1. ordered TaW0.5Mo0.5 [Fm-3m]: hybrid DFT (HSE06) V/N 17 Å^3/atom
2. Na3TaSe3S [Cm]: hybrid DFT (HSE06) V/N 31 Å^3/atom